First-principles data

DD-PBE0 on HSE06 geometries predicts that a nearest-neighbor Nb_Hf–Sc_Hf pair in monoclinic HfO₂ (charge +1, spin 1/2, about C1 symmetry, nucleus: O with 2 Hf at 2.04 Å and 1 Sc at 2.13 Å, 2.71 Å from the atom with the most spin) has a ¹⁷O A_iso of -6.97 MHz, an anisotropic ¹⁷O hyperfine coupling constant b (A∥ = a + 2b) of -8.91 MHz, an e²qQ/h for ¹⁷O of 1.02 MHz and a net spin within the atom's Voronoi cell of 0.051 electrons.
harmonic transition-state theory on optB88-vdW//rev-vdW-DF2 predicts that the Ru(0001) surface step HCHO(a) → CH₂(a) + O(a) (1.9 MeCp/nm² preadsorbed) (1.59 nm² cell) (remark: the same calculation in rev-vdW-DF2 missed its lab check on clean surfaces' barriers; any barrier to entering the layer is left out) has a log10 of the reactive sticking probability at 300 °C, assuming no blocking by the layer of 0.0.
DD-r²SCAN predicts that interstitial H in zinc-blende GaP (F-43m) (net spin 1 μB at charge 0 and 0 μB at charge -1, in a metastable form at charge -1) (remark: one charge is never the lowest (negative U)) has an ε(−1/0) − Ev of 1.67 eV and an Ec − ε(−1/0) of 0.68 eV.
PBEsol ΔSCF on r²SCAN+rVV10 geometries predicts that an O atom (in OH; bonded to H, and to In of the surface) of the adsorbed product of the step H2O → OH* + H* (H2O dissociates at a bond to H) on clean InP(110) (coverage 0.68 per nm²) (remark: its lab check passed, but had no case like this; the product may have lower forms) has a BE(O 1s) relative to E_vac of the surface prior to adsorption (single-line experimental calibration) of 534.68 eV.
RPBE//rev-vdW-DF2 predicts that the reaction HfCp(NH)Cl* → HfCp(NH)* + Cl* on Hf/N-terminated HfN(100) has an Ea from the adsorbed reactant of 0.73 eV.
PBEsol predicts that the band of the antisymmetric N-H stretch of NH2 bonded to Mo and N (one mode per cell) at the reacting site after the step N2H4 → NHNH2* + H* (N2H4 dissociates at a bond to H) on clean Mo(110) (1.1 nm² cell) (remark: the product may have lower forms) has an average length of the stretching bonds of 1.031 angstrom.
ωB97M-V/SMD//B3LYP-D4 predicts that NH₂O⁻-mediated Ge–Si bond scission in the SiGe model cluster Ge(SiH₃)₃-SiH₃ in water (3 further explicit waters, etchant at 1 mol/L, an alternative to the lowest path found, direct path with no adduct) (remark: this method missed its lab check; ωB97M-V's barriers for Ge and SiGe are far above those from measured etch rates) has a largest free energy barrier at 25 °C measured from the reactants or any preceding minimum of 146.1 kJ/mol.
r2SCAN predicts that a nearest-neighbor N_B–Hᵢ pair in hexagonal BN (at the measured lattice, charge +1) has a Bader effective charge of an individual N atom at a distance of 0.5 Å from the defect center of -0.18 e, a mean Bader charge on 3 N atoms at 1.7 Å from the defect centre of -1.38 e, a Bader effective charge of an individual N atom at a distance of 2.4 Å from the defect center of -2.20 e, a mean Bader charge on 6 B atoms at 2.7 Å from the defect centre of 2.22 e, a Bader effective charge of an individual B atom at a distance of 2.8 Å from the defect center of 2.21 e and a mean Bader charge on 2 B atoms at 2.9 Å from the defect centre of 2.21 e.
rev-vdW-DF2//r²SCAN+rVV10 gives the reaction Al* + 3 F* + N2H4(g) → Al vacancy + AlF3(N2H4)(g) at a top Al atom (originally bonded to 3 O and 3 F) on fluorinated (0001)-oriented alpha-phase Al₂O₃, fluorine areal density 15.3×10¹⁴ cm⁻² (1.37 nm² cell) (remark: not checked against measurements) an overall reaction energy, normalized per atom removed of 2.29 eV.
rev-vdW-DF2 gives the elementary step SiCl₃CH₃* + * → SiCl₂CH₃* + Cl* on Mo₅Si₃(110) with Si termination (remark: this method missed its lab check) an Ea from the adsorbed reactant of 0.58 eV and an apparent activation barrier, referenced to the gas-phase reactant of 0.16 eV.
HSE06 gives B on Si's site next to O on N's site in Si2N2O (Cmc21) (charge +1, spin 1/2, about C1 symmetry, nucleus: O with 2 Si at 1.61 to 1.66 Å, 2.73 Å from the atom with the most spin) a ¹⁷O A_iso of -8.64 MHz, an anisotropic ¹⁷O hyperfine coupling constant b (A∥ = a + 2b) of -3.98 MHz, an e²qQ/h for ¹⁷O of -5.53 MHz, an asymmetry of the EFG tensor of 0.19, a net spin within the atom's Voronoi cell of 0.020 electrons and a s-orbital spin population in the atom's PAW sphere of 0.001 electrons.
HSE06 gives a nearest-neighbor S_Si–Sb_Si pair in diamond cubic Si (charge 0, spin 1/2, about C3v symmetry, nucleus: Si with 1 S at 2.31 Å and 3 Si at 2.33 to 2.35 Å, with the most spin, mean of 3 alike) (remark: the cell is far too small for this state; the isotropic part lacks core polarization) a ²⁹Si Fermi contact term of -27.3 MHz and an axial component b of the ²⁹Si hyperfine tensor (A∥ = a + 2b) of -9.07 MHz.
r²SCAN-D4/SMD//B3LYP-D4 with no outer waters predicts that the aqueous conversion of [Co(NH2OH)3(H2O)3]²⁺ (octahedral, quartet, ligand bound by 1 O on N and 2 amine N, protonated at O on N ×2 and amine N) to [Co(NH2OH)3(H2O)3]²⁺ (octahedral, doublet, ligand bound by 3 amine N, protonated at O on N ×3) (ligand, in any protonation state: hydroxylamine) (remark: not checked against measurements) has a Gibbs energy change under standard-state conditions at 25 °C of 18.8 kJ/mol.
PBEsol gives a 2-atom Nb cluster on bare AlN(10-10) (lowest form found, unreacted with the surface) (remark: the same calculation in r2SCAN+rVV10 missed its lab check; the program warned about an electronic state) an energy released per atom on forming the adsorbed cluster from free gas-phase atoms (positive if exothermic) of 5.09 eV.
r²SCAN+rVV10 predicts that the etch step (*C)3Si• + CH2F2(g) → (*C)3SiF + CH2F(g) (the dangling bond taking F from CH2F2) on 4H-SiC(0001), with one H on each top Si atom (0.98 nm² cell) (remark: on the hexagonally stacked one of this polytype's two terraces) has a slab HOMO energy vs. vacuum before the reaction step of -5.37 eV, a position of the slab's lowest empty level prior to reaction, with the vacuum level set to zero of -3.63 eV and a transition-state shift in the cell's outward dipole moment, referenced to the surface before the step of 0.32 e Å.
r²SCAN on r²SCAN+rVV10 geometries gives a Ta atom (bonded to 5 F, and to Ni of the surface) of intact adsorbed TaF5 on bare NiSi(010), in the setting Pnma, whose b is the shortest axis (coverage 0.89 per nm²) (remark: the thin slab distorts; the surface is metastable, as it has a lower form; partly dissociated, with a bond stretched by over 18%; at best metastable, as a reacted form is lower) a ground-state Bader charge of Ta of 2.80 e, a Bader charge of Ta with the core hole (hole charge included) of 2.39 e and a Bader electron gain ΔN of the adsorbate in response to core ionization (overestimates the transferred charge) of 1.18.
PBEsol on r²SCAN geometries predicts that zinc diffusing interstitially in NbN (P6̄m2) (remark: not checked against measurements) has an Em in the (001) plane of 3.24 eV, an upper limit on the migration energy for diffusion in all three dimensions of 4.13 eV and a solution energy at the highest saddle point, relative to bulk Zn of 11.52 eV.
r²SCAN+rVV10 gives the reaction Si-O + HCl → Si-Cl + H-O of one molecule with one Si-O bond in glassy SiO_x at x = 1.75 (Si₄₀O₇₀ structural model) (at one 1.65 Å bond picked for a low transition state, with the attacked Si bonded to 3 O and 1 Si, and the leaving O to 2 Si at an angle of 135° to the bond) (remark: the glass is a bond-switching model) a zero-point energy correction to the pre-reaction complex energy (relative to the free gas and the empty glass) of 0.06 eV and a ZPVE contribution to the reaction energy ΔEr (w.r.t. the gas-phase reactant and guest-free glass) of 0.15 eV.
TASK gives an H interstitial near the Al₂O₃/Al₀.₂₅Ga₀.₇₅N(0001) interface (5.0 Å into the Al0.25Ga0.75N from interface 2, the N face, (000-1), of Al0.25Ga0.75N against Al2O3, bonded to 1 N at charge +1, bonded to 1 Al + 2 Ga at charge -1) (remark: one site in one model; a metastable level in HSE06; the same calculation in HSE06 missed its lab check) an ε(+1/0) − E_VBM, Al₀.₂₅Ga₀.₇₅N of 3.53 eV and an ε(0/-1) − E_VBM, Al₀.₂₅Ga₀.₇₅N of 1.54 eV.
HISS gives the In_Si substitutional defect near the amorphous SiO₂–amorphous InGaZnO₄ interface, model 2 (0.3 Å into the amorphous SiO2 from interface 1, at a site bonded to 4 O, Fermi level at the VBM of amorphous InGaZnO4, against tetragonal In and Si) (remark: one site in one model; includes a wider rearrangement of the stack; not converged with the cell's size; a hybrid's energy for a metal is a doubtful reference; not checked against measurements) a formation energy (q = +1) of 5.81 eV.
PBE0-D3(BJ)/SMD//B3LYP-D4 predicts that Si-Ge bond oxidation by H₂O₂ + HCl in water (SiGe, cluster model Si(OH)₃-GeH₃) (3 further explicit waters, etchant at 1 mol/L, its parts already together, multistep oxidation) (remark: this method missed its lab check; ωB97M-V's barriers for Ge and SiGe are far above those from measured etch rates) has a largest free energy barrier at 25 °C measured from the reactants or any preceding minimum of 75.3 kJ/mol and a log10 of the Eyring rate constant per bond (s⁻¹) at 25 °C and 1 M preassociated etchant of -0.4.
PBEsol ΔSCF on HSE06 geometries gives a Zn atom (bonded to 3 O at 1.95 to 2.15 Å and 1 C at 2.13 Å; bonded to the added C; 2.0 Å into the amorphous InGaZn4O7 from the interface) at C on O's site with added H (charge 0; spin moment 1 μB; 1.4 Å into the amorphous InGaZn4O7 from the interface) in a stack of amorphous Al₂O₃ film on amorphous InGaZn₄O₇ (remark: atoms' shifts narrowly missed their lab check; one small model of the interface; the mean of any spin-split line; includes a wider rearrangement of the stack; atoms move off their sites) a Zn 2p binding energy shift with respect to the same atom without the defect of 0.10 eV.
non-spin-polarized r²SCAN+rVV10//rev-vdW-DF2 predicts that CH₂CCH* → CHCCH* + H* on Rh(100) (remark: the same calculation in rev-vdW-DF2 missed its lab check; these minima needn't be the lowest) has an Ea,fwd (from the adjacent pre-TS minimum) of 0.793 eV and a barrier of the reverse reaction from the nearest minimum on the product side of the transition state of 0.585 eV.
r2SCAN gives the C_2O≡Si• center near the SiO₂/3C-SiC(001) interface (0.8 Å into the 3C-SiC from interface 1, total charge +1, reaction: Si-H + H in a bond of the channel → bare Si + H2) (remark: one path at one site in one model; the bonds that change differ from those named; more than one step, with one saddle converged; the same calculation in HSE06 missed its lab check) an energy of the transition state relative to the neutral dangling bond alone, H2 in the gas and a hole at the valence edge of 3C-SiC of 0.08 eV.
HSE06 on r²SCAN geometries predicts that an O atom (bonded to 1 In and 2 Ga; to 2 In and 2 Ga without the defect; 2.60 Å from the defect) at an O vacancy (charge +2; the missing O was bonded to 3 In and 1 Ga; nearest metals In at 2.1 Å, Ga at 2.2 Å, In at 2.3 Å, In at 2.6 Å and Ga at 3.4 Å) in amorphous In-Ga-O with In:Ga = 1:1 (remark: such values missed their lab check; a learned potential made the glass) has a ¹⁷O quadrupolar coupling constant C_Q of 5.21 MHz.
rev-vdW-DF2 gives CH₃NC(CH₃)(O)NCH₂* dissociation into CH₃NC(CH₃)O* and CH₂N* on Co(0001) (remark: this method missed its lab check) an Ea from the adsorbed reactant of 0.20 eV.
r²SCAN+rVV10 predicts that a supported Pt cluster (3 atoms) on clean TiO₂(110) in the rutile structure (lowest heaped or upright form) (remark: depends on the slab's thickness) has a closest Pt···Pt contact within the cluster of 2.41 angstrom, a nearest-neighbor distance to a surface O atom of 2.10 angstrom, an overall charge state of the cluster from Bader charge analysis of 0.26 e, a net spin magnetization of the cluster by Hirshfeld partitioning of 0.0 Bohr magnetons and an adhesion energy relative to the free cluster frozen in its supported geometry (positive = bound) of 4.30 eV.
DD-PBE0 on HSE06 geometries gives the point defect Feᵢ in diamond-cubic Ge (Fd3̄m) (at the measured lattice, charge +1, spin 3/2, about C3v symmetry, nucleus: Ge with 4 Ge at 2.44 to 2.49 Å and 1 Fe at 2.92 Å, 2.92 Å from the atom with the most spin, mean of 3 alike) a net spin within the atom's Voronoi cell of -0.014 electrons.
PBEsol gives the band of the rock of CH3 bonded to Ga (mixed with the rock of CH3 bonded to Ir; the highest in wavenumber of 3 such; one mode per cell) at the reacting site after the step GaMe3 → GaMe2* + Me* on clean Ir(111) (1.0 nm² cell) (remark: such values missed their lab check in r2SCAN+rVV10; the product may have lower forms) a harmonic vibrational wavenumber ν̃ of 738 cm-1.
HSE06 on r²SCAN geometries predicts that a Ga atom (bonded to 5 O at 1.85 to 2.05 Å) in amorphous Ga-Zn-O with Ga:Zn = 5:1 (defect-free, quenched sample 6) (remark: such values missed their lab check; a learned potential made the glass) has a ⁷¹Ga quadrupole coupling constant (C_Q) of -15.0 MHz.
rev-vdW-DF2 predicts that an ordered monolayer of the phosphonic acid C12H11O3P (R-PO(OH)2 → RPO3H* + ½ H2, R = biphenyl-4-yl) on clean Ni(111) (3.85 molecules per nm², 2 per cell) (remark: this kind of calculation missed its lab check; such tilts were far too large) has an average tail tilt angle from the surface normal of 33.5 °.
r²SCAN + T-matrix and Boltzmann transport predicts that the point defect Si_Ga in ZnInGaO₄ (R3m) (ordered model, charge +1, no free-carrier scattering, 1e20 defects/cm³) (remark: this method missed its lab check on dopants that give free carriers; the defect's scattering is probably a little low; the real, disordered material conducts heat much less well) has a mean phonon-defect scattering rate at 0.5 THz (force-constant perturbation only) of 0.0025 ns⁻¹.